{"compound": "intermetallic ZrTc2Zn", "space_group": "Fm-3m, No. 225", "method": "DFT (PBEsol)", "mean atomic volume [Å^3/atom]": 15.3}
{"compound": "MgPt5Si (magnesium platinum silicide)", "space_group": "P4/mmm, No. 123", "method": "r2SCAN meta-GGA", "mean atomic volume [Å^3/atom]": 15.4}